formula	space group	case	theory	remark	result
(101) surface of α-cristobalite SiO2 with 4.9 Q³ silanols/nm²	-	band of the O-H stretch of hydrogen-bonded OH bonded to Hf and Si (one mode per cell) at the reacting site before the step O-HfCl3* + MeOH → O-HfCl2(OMe)* + HCl (earlier: HfCl4 binds at O-H and loses Cl as HCl), 1.6 nm² cell	rev-vdW-DF2	not checked against measurements	infrared intensity (per cell, field normal to the surface) 1.0 km/mol
MgO	Fm-3m	B on Mg's site next to Na on Mg's site, charge -1, spin 1/2, about Cs symmetry, nucleus: O with 1 B at 1.57 Å and 5 Mg at 2.08 to 2.32 Å, 1.57 Å from the atom with the most spin	r2SCAN on HSE06 geometries	in a test radical the isotropic part was over 25% off the all-electron value	isotropic ¹⁷O hyperfine coupling a -73.5 MHz; axial ¹⁷O hyperfine coupling b (A∥ = a + 2b) -5.51 MHz
Cl_ad on the Al/Ru-terminated (110) facet of RuAl	-	-	rev-vdW-DF2	-	zero-point energy change on adsorption 0.03 eV; net Bader charge on the adsorbate -0.62 e; work function change on adsorption (one adsorbate per 1.01 nm²) 0.07 eV; highest harmonic wavenumber of the adsorbate 218 cm-1
free-standing (101) slab of tetragonal (P42/nmc) ZrO2 with 6 cation layers	-	indexed on a 3.6 × 3.6 × 5.2 Å cell, bare, doped with 2 Nd for Zr and 1 O vacancy per 45 Å² cell, dopants in the second cation layer	r2SCAN+rVV10	this method missed its lab check; the doped film is only metastable with the dopants in the middle; includes a rearrangement of a face with the dopants in the middle	segregation energy from the film's middle (negative if favorable) -0.451 eV per Nd
zinc-blende BP	F-43m	interstitial Ar	DD-RSH-CAM	the carriers may be the host's own; a lower state may be missing; this method missed its lab check	transition level above valence band (+1/0) 0.73 eV; transition level below conduction band (+1/0) 1.22 eV
amorphous InZnO_x (In/Zn = 1/1)	-	In atom (neighbours O at 2.10, 2.15, 2.18, 2.24 and 2.62 Å; H at 1.82 Å; nearest metal In at 3.26 Å; 1.82 Å from the defect) at an O vacancy holding one H (charge -1; as H on metal; the missing O was bonded to 1 In and 3 Zn; nearest metals Zn at 2.2 Å, Zn at 2.2 Å, Zn at 2.2 Å, In at 2.3 Å and Zn at 2.7 Å)	r2SCAN ΔSCF	not checked against measurements; a learned potential made the glass; it may ionize in a larger cell; metals trap two of the electrons, and in HSE06 such forms are almost never as stable as charge +1; without the cell's charged background, about 0.2 eV higher per unit of positive charge	core-level In 3d binding-energy shift (relative to its element's mean in the defect-free film) -0.04 eV
O-vacancy defect near the interface between HfO2 and GaN(0001)	-	3.0 Å into the amorphous HfO2 from interface 1, the Ga face, (0001), of GaN against HfO2, at a site bonded to 3 Hf	hybrid DFT (HSE06)	one site in one model; shallow levels aren't counted; the defect moves or rebonds away from this site; a lower structure may be missing	stable charge across the gap of GaN 2 e
alpha-Al2O3	-	Be_Al center, charge 0, spin 1/2, about C1 symmetry, nucleus: O with 3 Al at 1.79 to 1.86 Å, 2.7 Å from the atom with the most spin	hybrid DFT (HSE06)	-	net p spin on the atom (in its PAW sphere) 0.022 electrons
Pd2Al3	P-3m1, no. 164	D513 structure, in shear on (10-11) along [-12-10], other stresses relaxed	DFT (r2SCAN)	the indices depend on the axes' setting, which may be turned 180° about c from the usual one	strain energy (at 21% shear strain) 148.9 meV/atom
vacancy-compensated Lu-doped Pca2₁ HfO2, Lu on 6.25% of cation sites and vacancies on 1.56% of O sites	-	(001) film at -2% biaxial strain, one quasi-random Hf30Lu2O63 cell, single domain, axis 1 the long one and 3 along the polarization as counted from fluorite	DFT (r2SCAN)	not checked against measurements	elastic constant C44 94 GPa; elastic constant C55 95 GPa; elastic constant C66 140 GPa
interstitial Ni in amorphous Y2Si2O7	-	charge +2, Fermi level at mid-gap, mean over cells' lowest sites	DFT (r2SCAN)	not checked against measurements; a learned potential made the glass	solution energy (against bulk Ni) 1.51 eV; solution energy (against a free Ni atom) -3.08 eV
amorphous InGaO_x (In/Ga = 1/5)	-	O atom (neighbours Ga at 1.88 Å (which has 4 O), Ga at 1.88 Å (4 O), Ga at 1.94 Å (4 O); 2.22 Å from the defect) at an O vacancy (charge +2; the missing O was bonded to 2 In and 2 Ga; nearest metals Ga at 1.7 Å, Ga at 2.2 Å, In at 2.5 Å, In at 2.9 Å and Ga at 3.1 Å)	HSE06 ΔSCF on r2SCAN geometries	not checked against measurements; a learned potential made the glass; includes a lasting rearrangement of the glass; without the cell's charged background, about 0.2 eV higher per unit of positive charge	core-level O 1s binding-energy shift (relative to its element's mean in the defect-free film) 1.12 eV
lone Fe adatom at a step of Nb(110) whose edge runs along a close-packed row	-	-	transition-state theory on PBEsol	the same calculation in r2SCAN+rVV10 missed its lab check on barriers; the adatom is metastable, as it's lower once it enters or rearranges the surface; the prefactor is assumed, and may be tenfold off	rate per path of descending the step by exchange (25 °C) 2.8e+08 s⁻¹; rate per path of descending the step by exchange (100 °C) 1.7e+09 s⁻¹; rate per path of descending the step by exchange (250 °C) 1.3e+10 s⁻¹; rate per path of descending the step by exchange (400 °C) 3.9e+10 s⁻¹
anatase (TiO2)	-	Al_Ti-Y_Ti, charge 0	DFT (r2SCAN)	such values missed their lab check	initial-state O 1s binding-energy shift from the perfect crystal (one atom 3.6 Å from the defect's centre) 0.02 eV; initial-state O 1s binding-energy shift from the perfect crystal (one atom 4.1 Å from the defect's centre) -0.16 eV; initial-state O 1s binding-energy shift from the perfect crystal (one atom 5.9 Å from the defect's centre) 0.45 eV
diamond (C)	-	Os_C center, charge +1, spin 1/2, about D2d symmetry, nucleus: C with 4 C at 1.54 to 1.56 Å, 2.97 Å from the atom with the most spin, mean of 8 alike	r2SCAN on HSE06 geometries	another electronic state than HSE06's; in a test radical the isotropic part was over 25% off the all-electron value	isotropic ¹³C hyperfine coupling a -0.95 MHz; axial ¹³C hyperfine coupling b (A∥ = a + 2b) 0.67 MHz
gaseous Hf(NH3)	-	name: amminehafnium	binary-encounter-Bethe (BEB) theory on Hartree-Fock orbitals with an ωB97M-V threshold	not checked against measurements	total electron-impact ionization cross section at 8 eV 4.15 Å²; total electron-impact ionization cross section at 10 eV 6.60 Å²; total electron-impact ionization cross section at 12 eV 8.34 Å²; total electron-impact ionization cross section at 15 eV 10.1 Å²; total electron-impact ionization cross section at 20 eV 11.8 Å²; total electron-impact ionization cross section at 30 eV 13.3 Å²
bare (-111) surface of monoclinic HfO2	-	Si atom (in Cl2Si; bonded to 2 Cl, and to 2 O of the surface) of the adsorbed product of the step SiCl3* → SiCl2* + Cl* (earlier: Si2Cl6 dissociates at its bond to SiCl3; SiCl3 = trichlorosilyl), coverage 0.76 per nm²	PBEsol ΔSCF on r2SCAN+rVV10 geometries	its lab check passed, but had no case like this; the product may have lower forms	core-level Si 2p3/2 binding energy (from the vacuum level of the adsorbate-free surface, calibrated to one measured line) 108.09 eV
GaP	-	Te_P-v_Ga, charge +1, spin 3/2, about C3v symmetry	DD-PBE0 on HSE06 geometries	such values missed their lab check; the ground state is unsure; not corrected for spin contamination	zero-field splitting D (spin-spin part only) 331 MHz; size of the zero-field splitting E (spin-spin part only) 0.00 MHz
4H-SiC	-	Si_C-v_C, on the quasi-cubic site of C and the quasi-cubic site of C, net spin 1 μB at charge -1 and 0 μB at charge -2	DD-r2SCAN	the same atoms are lower as another defect; it has rearranged away from the named sites; the carrier changes its orbital on the way; one vibration describes it poorly; from an extrapolated curve; such barriers missed their lab check, and real ones can be far lower	classical capture barrier from the configuration-coordinate curves (hole capture at charge -2) 1.69 eV
α-AlF3(01-12), six-coordinated site	-	ligand transfer F* + SnCl4 → Cl* + SnFCl3, which hands Cl to a top Al atom (originally bonded to 6 F), 1.92 nm² cell	r2SCAN+rVV10	this method missed its lab check on barriers; a higher saddle may lie on the way; a lower path may exist; the saddle may be that of another motion	activation barrier (from the adsorbed state) 1.34 eV; transition-state energy (relative to the separated reactants) -0.15 eV; reverse barrier (from the adsorbed products) 1.22 eV; overall barrier (largest rise from any state to a later one, desorption included) 2.17 eV
Cl-covered Au(111) at a coverage of 6.9 Cl atoms/nm², starting from the clean surface	-	removal of one surface atom as AuCl(g), 0.87 nm² cell	rev-vdW-DF2//r2SCAN+rVV10	not checked against measurements; a rebuilt layer, which a real surface needn't reach; an upper bound	removal energy (at the easiest site found, with any ligands taken from the surface) 2.66 eV
Cl on O's site in amorphous Ga-Zn oxide (Ga:Zn = 2:1)	-	mean over 3 sites with 3 Ga around the replaced O	hybrid DFT (HSE06)	a learned potential made the glass; not checked against measurements; some of its traps are shallow in r2SCAN, and may ionise in a larger cell	transition level below conduction band (+1/-1) 0.14 eV
Ta at the Σ9 symmetric tilt GB in fcc Rh with boundary plane (221) and tilt axis [1-10]	-	substituting for Rh, 4.62 solute atoms per nm²	r2SCAN + Landauer transport	this method missed its lab check on pure metals' clean boundaries; may not be converged	specific resistance added to the clean boundary's 0.236 fΩ m²; specific resistance 0.640 fΩ m²; mean electron reflection probability 59.1 %; Landauer conductance per area 0.9234 ×10¹⁵ S/m²
amorphous Ga2O3	-	Ga atom (bonded to 4 O; 3.84 Å from the defect) at an O vacancy holding one H (charge -1; as H on metal; the missing O was bonded to 3 Ga; nearest metals Ga at 1.7 Å, Ga at 1.9 Å, Ga at 2.1 Å, Ga at 3.1 Å and Ga at 3.3 Å)	DFT (r2SCAN)	not checked against measurements; a learned potential made the glass; metals trap two of the electrons; includes a lasting rearrangement of the glass; without the cell's charged background, about 0.2 eV higher per unit of positive charge; with the core hole its sign may differ	initial-state Ga 1s binding-energy shift (relative to its element's mean in the defect-free film) 0.29 eV; initial-state Ga 1s binding-energy shift (relative to the same atom without the defect) 0.03 eV
amorphous GaZnO_x (Ga/Zn = 1/5)	-	O atom (bonded to 4 Zn at 1.93 to 2.03 Å), defect-free, quenched sample 7	HSE06 on r2SCAN geometries	such values missed their lab check; a learned potential made the glass	quadrupole coupling C_Q of ¹⁷O -1.89 MHz
CH3OH* → CH3* + OH* on N(CH3)2-precovered Mo(110) (4.5 N(CH3)2/nm²)	-	1.12 nm² cell	harmonic transition-state theory on r2SCAN+rVV10//rev-vdW-DF2	the same calculation in rev-vdW-DF2 missed its lab check on clean surfaces' barriers; the layer rearranges into a higher form than its reference, and a lower one may exist; only an estimate, as no saddle converged	log10 of the forward rate constant in s⁻¹ (200 °C) 6.8; log10 of the forward rate constant in s⁻¹ (300 °C) 7.9; log10 of the forward rate constant in s⁻¹ (400 °C) 8.7; log10 of the backward rate constant in s⁻¹ (300 °C, per site at unit coverages) -8.2; log10 of the reaction probability per collision from the gas (300 °C, if the layer doesn't block it) -4.8
Zr(C2H4)Cl3–H bond-breaking step Zr(C2H5)Cl3* → Zr(C2H4)Cl3* + H* on Al-terminated D023-ZrAl3(110)	-	-	harmonic transition-state theory on rev-vdW-DF2	this method missed its lab check on barriers; the barrier may be too low, as DFT didn't follow the whole path	log10 of the forward rate constant in s⁻¹ (200 °C) 6.9; log10 of the forward rate constant in s⁻¹ (300 °C) 8.0; log10 of the forward rate constant in s⁻¹ (400 °C) 8.8; log10 of the backward rate constant in s⁻¹ (300 °C, per site at unit coverages) 7.0
isolated In atom on 2×1-reconstructed Si(100) with each dimer atom capped by one Cl	-	-	transition-state theory on r2SCAN+rVV10	this method missed its lab check on barriers; may depend on the cell and k-mesh	rate per path of hopping in the second easiest direction (25 °C) 280000 s⁻¹; rate per path of hopping in the second easiest direction (100 °C) 5.6e+06 s⁻¹; rate per path of hopping in the second easiest direction (250 °C) 1.7e+08 s⁻¹; rate per path of hopping in the second easiest direction (400 °C) 1.2e+09 s⁻¹
Ru(CH3NC(CH3)NCH2)(Me-amd) adsorbed on Ru(10-15)	-	Me-amd: N,N'-dimethylacetamidinate	r2SCAN+rVV10//rev-vdW-DF2	the same calculation in rev-vdW-DF2 missed its lab check	formation energy (against Ru(s), CH4(g), NH3(g) and H2(g)) 6.00 eV
amorphous In-Ga oxide (In:Ga = 2:1)	-	O atom (bonded to 2 In and 1 Ga at 1.84 to 2.13 Å), defect-free, quenched sample 8	DFT (r2SCAN)	such values missed their lab check; a learned potential made the glass	quadrupole coupling C_Q of ¹⁷O 6.15 MHz; field-gradient asymmetry η 0.25
amorphous multicomponent oxide with In, Ga and Zn cations in a mole ratio of 4:1:1	-	In atom (bonded to 6 O; 3.87 Å from the defect) at an O vacancy holding one H (charge -1; as H on metal; the missing O was bonded to 4 In; nearest metals In at 1.8 Å, In at 2.1 Å, In at 2.5 Å, In at 2.5 Å and Ga at 3.4 Å)	LAK on r2SCAN geometries	such values missed their lab check, which had only other elements; a learned potential made the glass; it may ionize in a larger cell; metals trap two of the electrons, and in HSE06 such forms are almost never as stable as charge +1	quadrupole coupling C_Q of ¹¹⁵In -120 MHz
bare wurtzite ZnO(10-10)	-	ordered monolayer of the amine C18H39N (R-NH2 → RNH2*, R = octadecyl), 2.98 molecules per nm², 1 per cell	rev-vdW-DF2	not checked against measurements	reaction energy per molecule (from the uncoated surface and the gas, negative if favourable) -2.90 eV; reaction energy per area (from the uncoated surface and the gas, negative if favourable) -8.6 eV/nm²